formula & symmetry & method & ΔE$_{f}$ [eV atom⁻¹] \\
\hline
ordered ScIn$_{0.5}$Al$_{0.5}$ & Pmmm & r2SCAN & -0.50 \\
Pd4Au2Sn & P1 & r2SCAN & -0.28 \\
RbTlMoO$_{4}$ & P2$_{1}$/m & r2SCAN & -1.96 \\
Ti$_{4}$Mo$_{2}$C$_{3}$S$_{3}$ & C2/c & r2SCAN & -1.07 \\
In$_{4}$As$_{3}$Te & I$\bar{4}$2m & r2SCAN+rVV10 & -0.27 \\
BaZnSn$_{2}$Se$_{6}$ & C2/c & r2SCAN+rVV10 & -0.85 \\
YPtGa4 & P-1 & r2SCAN & -0.62 \\
Rb$_{3}$Cu$_{8}$Se$_{6}$ & C2/m & r2SCAN & -0.56 \\
NaVMoO$_{6}$ & Cm & r2SCAN & -2.31 \\
SrSeS$_{2}$ & C2/c & r2SCAN+rVV10 & -1.15 \\
KTl$_{2}$CeBr$_{6}$ & P2$_{1}$/c & r2SCAN+U & -1.70 \\
W2MnB2 & P4/mbm & r2SCAN & -0.43 \\
Au$_{2}$SbSe & Cm & r2SCAN & -0.04 \\
trigonal Nb$_{2}$PuCs$_{3}$O$_{8}$ & P$\bar{3}$m1 & r2SCAN+U & -2.84 \\
HfCoPt$_{2}$ & I4/mmm & r2SCAN & -0.84 \\
LiSrHoSe$_{3}$ & C2/m & r2SCAN+rVV10 & -2.09 \\
AuRu2O3F6 & Cm & r2SCAN & -1.38 \\
WFe$_{4}$Rh & F$\bar{4}$3m & r2SCAN & 0.07 \\
BaAu$_{4}$In$_{6}$ & P$\bar{6}$m2 & r2SCAN & -0.46 \\
La$_{5}$Rh$_{3}$In$_{2}$ & I2$_{1}$3 & r2SCAN & -0.74 \\
Fe$_{3}$AuAl$_{4}$ & P4/mmm & r2SCAN & -0.24 \\
Ca$_{2}$Mg$_{3}$Ga$_{2}$ & C2/m & r2SCAN & -0.30 \\
tetragonal double perovskite Sr₂CdWO₆ & I4/m, No. 87 & r2SCAN & -2.62 \\
LiLaCd$_{2}$O$_{4}$ & Cmcm & r2SCAN & -2.11 \\